Simulation summary

diamond cubic Si (Fd-3m), interstitial C next to interstitial N, charge -1, Cs symmetry
functional: r2SCAN
⟨d(N–Si)⟩ (defect N, 3 neighbors, 64-site cell, 1 k-point): 1.742 Å
⟨d(C–Si)⟩ (defect C, 3 neighbors, 64-site cell, 1 k-point): 1.777 Å
total spin moment m_spin: 0 μB